DFT results

| compound | symmetry | method | mean atomic volume [Å3/atom] |
|---|---|---|---|
| Fe8Rh3Al | #99 | DFT (r2SCAN) | 12.6 |
| GeSb3AsTe4 | #156 | r2SCAN+rVV10 | 29.3 |
| Rb2AuSn | P-4m2 | DFT (r2SCAN) | 40.4 |
| Ti3Mo3Si2 | #155 | DFT-PBE | 15.0 |